Simulation summary

AuAlS2 (001) surface [C2/c], 11.7-Å-thick slab by hybrid DFT (HSE06) → VBM depth below vacuum 6.19 eV
CaRu2O6 (11-20) surface [P-31m], 10.4-Å-thick slab by r2SCAN+D3(BJ) → VBM depth below vacuum 5.38 eV
Ba2OsH6 (111) surface [Fm-3m], 13.8-Å-thick slab by DFT-PBEsol → VBM depth below vacuum 2.70 eV
SrIn2I4 (100) surface [C2/m], 18.2-Å-thick slab by r2SCAN+SOC → VBM depth below vacuum 5.74 eV
Y2OBr2, sheet by DFT (r2SCAN) → VBM depth below vacuum 4.31 eV
ordered SrSe0.8Te0.2 (100) surface [I4/m], 5.0-Å-thick slab by DFT (r2SCAN) → VBM depth below vacuum 4.69 eV
Mg2HgSe3 (010) surface [Cc], 12.7-Å-thick slab by DFT (LDA) → VBM depth below vacuum 6.09 eV
AcOH (10-10) surface [R-3m], 6.0-Å-thick slab by HISS → VBM depth below vacuum 4.63 eV